DFT results

crystal, space group, system, expt., method, remark, result
tetragonal Ag8In, "I4/mmm, no. 139", -, -, vdW-DF2, doubtful: it includes the strain energy of another functional's geometry, formation energy from the elements 0.13 eV/atom
tetragonal V4Fe5Al, "P4/mmm, no. 123", "(1 1 0) facet, thickness t = 4.0 Å", -, r²SCAN, doubtful, surface formation energy 2.18 J m⁻²
monoclinic La3Au4Sn2, "C2/m, no. 12", -, -, GGA-PBEsol, -, lowest optical phonon frequency at Γ (imaginary shown as negative) 29.82 cm⁻¹
TiBr2, C2/m, "sheet, 1 layer", -, rVV10, -, theoretical bandgap 0.29 eV
rhombohedral PbSnRu2O6, "R3, no. 146", -, -, r²SCAN, -, DOS near E_F (about ±0.4 eV) 0.424 states/eV per atom; spin polarization ratio near the Fermi energy -73.84 %; maximum local spin moment 0.723 μB
hexagonal FeCo3Ni3, "P63/m, no. 176", "(0001) facet, thickness t = 10.0 Å", -, GGA-PBEsol, -, maximum local spin moment 2.866 μB
cubic YRhPdIn, "F-43m, no. 216", "(1 1 0) facet, thickness t = 7.0 Å", -, r²SCAN, -, DOS near E_F (about ±0.2 eV) 0.644 states/eV per atom
orthorhombic MnFe6CoB4, "Cmm2, no. 35", "neutral Mn-on-B antisite defect (next to 2 B, 2 Co, 4 Fe and 2 Mn), 36 atoms per supercell", -, r²SCAN, doubtful, DOS near E_F (about ±0.4 eV) 0.517 states/eV per atom; spin polarization ratio near the Fermi energy -30.87 %; total spin moment per cell 50.72 μB; maximum local spin moment 2.707 μB
CoPTe, P21/c, "(010) surface, 11.5 Å film", -, GGA-PBEsol, -, nearest-neighbor distance averaged over all atoms 2.264 Å; film thickness (nucleus to nucleus) 10.43 Å; minimum interatomic distance 2.073 Å
rhombohedral Sn4P7N, "R3, no. 146", -, -, HSE, -, theoretical bandgap 0.00 eV
monoclinic Ni2VPO7, "Cm, no. 8", -, -, HSE, -, theoretical largest eigenvalue gap in the neighborhood of the Fermi level 3.746 eV; theoretical E_LUMO − E_HOMO 3.746 eV; maximum local spin moment 1.762 μB
ZrAgAl, I4mm, -, -, GGA-PBEsol, -, DOS near E_F (about ±0.2 eV) 0.492 states/eV per atom; mean magnitude of the group velocity on the Fermi surface 4.367 10⁵ m/s; shear modulus (VRH average) 55.29 GPa; E_Hill 143.1 GPa; elastic constant C11 164.4 GPa; elastic constant C12 88.92 GPa
tetragonal WPt3Cu2, "P4/mmm, no. 123", -, -, DFT-LDA, doubtful: it includes the strain energy of another functional's geometry, formation energy from the elements -0.20 eV/atom
monoclinic CaScCuSe3, "P21/m, no. 11", "(0 1 0) facet, thickness t = 7.7 Å", -, optB88-vdW, -, IP 5.09 eV
monoclinic PbO2 (lead(IV) oxide), "C2/m, no. 12", -, PbO2 (P42/mnm): density = 9.3 g/cm³, r²SCAN, -, "unit-cell edge length a 15.58 Å; b-axis lattice constant 3.396 Å; lattice parameter c 5.018 Å; density 9.011 g/cm³; nearest-neighbor distance averaged over all atoms 2.164 Å; ∠(a, c) of the conventional cell 95.16 degrees"
orthorhombic ZnCdSe2, "Pmn21, no. 31", -, -, PET-MAD-S 1.6 (machine-learned potential), -, volume per atom 26.0 A^3/atom
La4SnSb2, I-42d, -, -, GGA-PBEsol, -, DOS near E_F (about ±0.4 eV) 0.859 states/eV per atom
tetragonal MoIr, "P4/mmm, no. 123", "(1 0 1) facet, thickness t = 8.9 Å", -, GGA-PBEsol, -, surface formation energy 2.82 J m⁻²
tetragonal Ca2MgRh4As3, "P-4m2, no. 115", "Si replacing As (4-fold site), 1 out of 12", -, r²SCAN, -, unit-cell edge length a 4.014 Å; lattice parameter c 11.01 Å; average distance from the dopant site to its 4 nearest neighbors 2.377 Å; relative change in volume per atom -0.476 %
Hf4C3Sb, P63/mmc, "B substituting for C (site 1 of 2), 1 in 18", -, HSE, doubtful, DOS near E_F (about ±0.4 eV) 0.286 states/eV per atom
orthorhombic copper germanate, -, -, -, PBEsol+DMFT, not the ground state, largest paramagnetic-state d-shell local moment at long times 0.861 μB; max. instantaneous d moment 0.940 μB
orthorhombic Gd3AlO, "C222, no. 21", "Pb replacing Al, 1 out of 6", -, GGA-PBEsol, -, DOS near E_F (about ±0.4 eV) 1.150 states/eV per atom; total spin moment per cell 0.037 μB; maximum local spin moment 6.921 μB
monoclinic Ca2CuGe2, "C2/m, no. 12", "Hf replacing Ca (11-fold site), 1 out of 12", -, HSE, -, substitution energy E_sub 0.39 eV
trigonal VHfNbC3, "P3m1, no. 156", "(11-20) facet, thickness t = 9.4 Å", -, r²SCAN, -, DOS near E_F (about ±0.2 eV) 0.420 states/eV per atom
MgLaCu2, -, "(10-10) film, about 8 Å thick, with Au for the outermost Cu", -, GGA-PBEsol, -, DOS near E_F (about ±0.2 eV) 0.667 states/eV per atom
Fe4CoAl, -, "slab model of the (110) surface, thickness t ≈ 8 Å", -, AM05, -, DOS near E_F (about ±0.2 eV) 0.927 states/eV per atom; spin polarization ratio near the Fermi energy -44.68 %; maximum local spin moment 2.711 μB
orthorhombic Ti3B4, "Immm, no. 71", -, -, PET-OMat-S (machine-learned potential), -, formation energy from the elements -0.93 eV/atom
cubic Rb2MgMnF6, "Fm-3m, no. 225", -, -, PBEsol+U, -, maximum local spin moment 4.691 μB
hexagonal MgO (magnesia), "P63mc, no. 186", "(11-20) facet, thickness t = 8.1 Å", MgO (Fm-3m): electron affinity = 1 eV, HSE03, -, conduction band minimum below the vacuum level 2.14 eV
tetragonal CaTaGe, "P4/nmm, no. 129", "(1 0 1) facet, thickness t = 3.6 Å", -, HSE, -, WF 2.38 eV
Li2S, P63/mmc, "(11-20) surface, 3.9 Å film", -, r²SCAN, doubtful, nearest-neighbor distance averaged over all atoms 2.323 Å; minimum interatomic distance 2.323 Å
PtAg3HgCu3, Pmmm, -, -, GGA-PBEsol, -, theoretical bandgap 0.00 eV